DFT (r2SCAN) run on zinc-blende CdS [F-43m], interstitial C (remark: the spin is unsure; a lower state may be missing) finished: unpaired electron number in the q = +4 state = 0.0, unpaired electron number in the q = +3 state = 1, unpaired electron number in the q = +1 state = 1, unpaired electron number in the q = 0 state = 2, local magnetic moment on the C atom in charge state +3, within its PAW sphere = 0.38 Bohr magnetons, local magnetic moment on the C atom in charge state +1, within its PAW sphere = 0.22 Bohr magnetons
LAK on r2SCAN geometries run on InGaZnO4 (amorphous, low density, 5.24 g/cm³), O atom (bonded to 2 Ga and 1 Zn at 1.82 to 2.07 Å), defect-free, quenched sample 2 (remark: such values missed their lab check; a learned potential made the glass; the sign means little, as η is near 1) finished: electric quadrupole coupling constant C_Q of the O-17 nucleus = -4.48 MHz
r2SCAN + transition-state theory with a kT/h prefactor run on regular Si-O bond near the a-SiO2/a-InGaZnO4 interface, 0.4 Å into the amorphous InGaZnO4 from interface 1, total charge 0, reaction: among the atoms of Si-O + a free H atom, a step that breaks In-O, In-O and Zn-O and forms In-O, Zn-O, Zn-O and O-H (remark: one path at one site in one model; a more direct path may be much lower; not checked against measurements) finished: log10 of the ZPE-corrected forward rate constant in s⁻¹ at 125 °C = 10.1, log10 of the ZPE-corrected forward rate constant in s⁻¹ at 400 °C = 11.5
r2SCAN+rVV10 run on methyl-terminated OSG (SiCOH) with Me/Si ≈ 0.67 (Si27C18O45H54 cell), reaction Si-O + H2O → Si-OH + H-O of one molecule with one Si-O bond, at one 1.64 Å bond picked for a low product, with the attacked Si bonded to 3 O and 1 C, and the leaving O to 2 Si at an angle of 140° to the bond, at the transition state (remark: the glass is a bond-switching model) finished: imaginary normal-mode frequency with the remainder of the glass matrix immobilized = 453 cm^-1, leaving-group distance d(Si–O_lg) at the attacked Si = 1.90 angstrom, Si–O distance (attacked atom to the molecule's O) = 1.86 angstrom, distance between the O of the molecule and the transferred H = 1.34 angstrom, leaving O–transferred H separation = 1.09 angstrom